First-principles data

When the reaction W-O + H2S → W-SH + H-O of one molecule with one W-O bond in amorphous-phase WO₃ (at one 1.7 Å bond picked for a low transition state, with the attacked W bonded to 4 O, and the leaving O to 1 W, in the product) is calculated with r²SCAN+rVV10 (remark: a learned potential made the glass; other bonds change too; its cells are open ones, with large voids; the attacked bond doesn't fully break), the q_Bader(attacked W) is 2.95 e, the AIM charge on the departing oxygen atom is -1.10 e, the Bader charge of the sulfur from the molecule is -0.36 e and the Bader charge q(H) of the transferred atom is 0.68 e.